rutile tin dioxide (space group P42/mnm), W at the Sn position (WSn), net spin 0 μB at charge +2 and 1 μB at charge +1; HISS (remark: this method missed its lab check); (+2/+1) double donor level above the valence band: 2.45 eV; (+2/+1) double donor level below the conduction band: 1.60 eV
the gas-phase reaction Mo(CO)5 + cyclo[NHSiH2NHSiH2] → MoH(cyclo[NSiH2NHSiH2])(CO)5, second reactant: a molecular model of a silazane ring of two Si; surface modeled: silicon nitride; PBE0-D3(BJ)//ωB97X-D3(BJ) (remark: not checked against measurements; a structure keeps a stray imaginary mode); ΔrH(298 K): 29.4 kJ mol⁻¹
anatase (titanium dioxide), defect pair of a missing O atom and Al at the Ti position (VO–AlTi), charge +1; DFT-r2SCAN (remark: such values missed their lab check; HSE06 may give another structure); O 1s binding energy shift relative to defect-free bulk in the initial-state approximation (single atom 1.7 Å from the defect centre): -0.01 eV; initial-state O 1s BE shift vs. the perfect crystal (avg. of 2 atoms, 2.0 Å from defect center): -0.20 eV; O 1s binding energy shift relative to defect-free bulk in the initial-state approximation (single atom 2.3 Å from the defect centre): -0.22 eV; O 1s binding energy shift relative to defect-free bulk in the initial-state approximation (single atom 2.8 Å from the defect centre): -0.13 eV; O 1s binding energy shift relative to defect-free bulk in the initial-state approximation (single atom 3.0 Å from the defect centre): 0.29 eV; oxygen 1s initial-state chemical shift in binding energy, referenced to the perfect lattice and averaged over the 2 atoms in the lower-valued of 2 distinct sets lying 3.5 Å from the centre of the defect: 0.02 eV
BH3 on the 2×1 reconstructed Si(100) surface terminated by one Cl per dimer atom, coverage 0.85 per nm², intact; ωB97M-V//r2SCAN+rVV10 (remark: not checked against measurements; at best metastable, as a reacted form is lower in r2SCAN+rVV10); adsorption energy E_ads, with ½ E(B2H6) as the adsorbate reference: 0.62 eV
O interstitial in amorphous In-Ga-Zn-O (In:Ga:Zn = 2:1:2), at a site where it rests at charge 0 as a peroxide ion, with O bonded to Zn at 2.10 Å, In at 2.20 Å, In at 2.21 Å, and O bonded to In at 2.28 Å, In at 2.41 Å, In at 2.51 Å, Fermi level at the conduction band minimum, against ½O2; HISS (remark: a learned potential made the glass; not checked against measurements, and a related check on crystals missed; one site in one model); defect formation energy E^f[X^q] for q = 0: 0.95 eV; defect formation energy E^f[X^q] for q = -2: -1.59 eV
process MoClBr(g) + e⁻ → MoBr(g) + Cl⁺(g) + 2e⁻; r2SCAN-D4//ωB97X-D3(BJ) (remark: not checked against measurements); thermochemical threshold Eth(0 K): 16.97 eV
the reaction Mo(CH3)Cl3* → MoCl3* + CH3* on Mo(110); optB88-vdW//rev-vdW-DF2 (remark: this method puts whole depositions too far uphill; a bond is so stretched that an adsorbate may be little more than its pieces); energy of reaction with all species adsorbed separately: 0.23 eV
the gas-phase reaction Mo(OiPr)5 → Mo(OH)(OiPr)4 + propene; r2SCAN-D4//PBE0-D3(BJ) (remark: not checked against measurements); ΔH_rxn at 298 K: 72.0 kJ mol⁻¹
the aqueous cleavage of the Si-N bond of SiF3-NHSiH3 (a cluster model of silicon nitride) by HF2⁻, no further explicit waters, etchant at 1 mol/L, associative path; ωB97M-V/C-PCM//B3LYP-D4 (remark: this method missed its lab check; with so few waters the separated reactants lie too high, so the etchant seems too reactive; ωB97M-V's Si-N barriers are far below those from measured etch rates); activation free energy at 25 °C (largest rise from the reactants or any earlier minimum): 42.4 kJ mol⁻¹; decadic logarithm of the Eyring–Polanyi rate per bond in s⁻¹ at 25 °C with etchant at 1 mol dm⁻³: 5.4
unsupported 3-cation-layer HfO2 (-111) slab cleaved from the monoclinic P21/c phase, bare; LDA on r2SCAN+rVV10 geometries (remark: not checked against measurements); specific surface energy (mean of both faces): 1.4 J/m2; energy with respect to the bulk monoclinic (P21/c) phase: 633.6 meV per cation; magnitude of the vacuum-level step across the film: 0.00 eV
surface step IrCl3* + H* → IrCl2* + HCl* on the (111) face of iridium; rev-vdW-DF2 (remark: this method missed its lab check; only an estimate, as no saddle converged); activation barrier with respect to the separately adsorbed reactants: 1.01 eV
(110)-oriented germanium in which every top surface atom carries one H atom, etch step (*Ge)(*GeH)2GeF + HF(g) + HF(g) → (*Ge)(*GeH)GeF2 + *GeH2 + HF(g) (HF breaking the Ge-Ge chain bond, with a second HF as the proton's relay), 1.36 nm² cell; rev-vdW-DF2//r2SCAN+rVV10 (remark: not checked against measurements); ΔE_ads of the co-adsorbed reactant pair (negative if favorable): -0.84 eV; ΔE_rxn with reactants and products at infinite separation: 0.54 eV; final-state energy relative to the separated reactants (products still adsorbed): 0.17 eV; energy required to desorb the volatile reaction product: 0.36 eV